In₈TeS₂Se₅ [Pm], 2D sheet, 2 layers thick by rVV10 (remark: doubtful) → ionization potential 5.6 eV
Cu₃InO₂ [Cmce], (010) face, 11.0 Å slab by HISS → ionization potential 5.4 eV
CdMgS₂ [P-4m2], (100) face, 14.2 Å slab by r2SCAN+D4 → ionization potential 6.3 eV
NiNaO₆I [P312], (11-20) face, 9.9 Å slab by hybrid DFT (HSE06) → ionization potential 8.6 eV
RaSr2F6 [I4/mmm], (100) surface, 8.4 Å film by DFT (r2SCAN) → ionization potential 6.8 eV
AuCsF₆ [R-3m], (11-20) face, 12.1 Å slab by DFT (r2SCAN) → ionization potential 9.2 eV
Hf₂S₃Te [C2/m], 2D sheet, 3 layers thick by r2SCAN+D3(BJ) (remark: doubtful) → ionization potential 5.2 eV
β-CdAg₂I₄ [I-42m], (101) face, 17.0 Å slab by DFT (r2SCAN) → ionization potential 6.3 eV
Al₅As₂Sb₃ [R3m], (11-20) face, 8.4 Å slab by HISS → ionization potential 5.7 eV
monoclinic NbAlO₄ [C2/m], (110) face, 10.7 Å slab by SCAN → ionization potential 7.3 eV
Sn2Ge3SeTe4 [R3m], (11-20) surface, 6.4 Å film by DFT (r2SCAN) → ionization potential 5.0 eV
LaSbO₄ [C2/c], (001) face, 10.2 Å slab by HLE16 → ionization potential 7.4 eV
SnAgScS₃ [Cmcm], (010) face, 6.8 Å slab by GAM → ionization potential 5.2 eV
YSI [Pmmn], 2D sheet, 1 layer thick by DFT (LDA) → ionization potential 6.7 eV
HMnCl₃, point defect Cu_Mn in a sheet, 1/6 substitution by DFT (r2SCAN) (remark: not the ground state; doubtful) → ionization potential 6.4 eV
NaReO4 [I41/a], (001) surface, 11.5 Å film by HSE06@PBE → ionization potential 9.2 eV
β-AlLiH₄, (001) face, 13.0 Å slab by rev-vdW-DF2 → ionization potential 6.8 eV
CaRbF₃ [P4/mbm], (101) face, 14.5 Å slab by DFT (PBEsol) → ionization potential 7.6 eV
In₂SeS [Pmn2₁], 2D sheet, 2 layers thick by HSE06+D3 → ionization potential 6.3 eV
Zn₃Hg₂S₂Te₃ [Imm2], (010) face, 8.5 Å slab by DFT (PBEsol) → ionization potential 4.8 eV
CuYOSe [P4/nmm], (100) face, 3.8 Å slab by r2SCAN+D3(BJ)-ATM → ionization potential 4.2 eV
Ca2SnO4 [Pbam], (100) surface, 14.3 Å film by hybrid DFT (HSE06) → ionization potential 6.6 eV
HfCu₂Tl₂S₄ [C2/m], (010) face, 5.6 Å slab by N12 → ionization potential 4.3 eV
Hf₂MgO₅ [Cmcm], (001) face, 5.2 Å slab by DFT (PBEsol) → ionization potential 5.5 eV
FrPbBi [Imm2], (010) surface, 14.3 Å film by DFT (r2SCAN) → ionization potential 3.5 eV
MoWSSe₃, 2D sheet by optB88-vdW (remark: doubtful) → ionization potential 5.8 eV
Cd₂MgSe₃ [P-3m1], (10-10) face, 3.4 Å slab by TASK → ionization potential 5.4 eV
CaAg2SiSe4 [I222], (100) surface, 7.0 Å film by DFT (r2SCAN) → ionization potential 5.7 eV
BaCaCdPAs [Cmc21], (010) surface, 8.6 Å film by BEEF-vdW → ionization potential 2.7 eV
VHfO₄ [P2/c], (010) face, 5.1 Å slab by hybrid DFT (HSE06) → ionization potential 7.0 eV
MnLi₂TeO₆ [C2], (100) face, 7.1 Å slab by DFT (PBEsol) → ionization potential 6.1 eV
CdHg3Se2Te2 [R3m], (11-20) surface, 8.9 Å film by DFT (r2SCAN) → ionization potential 5.4 eV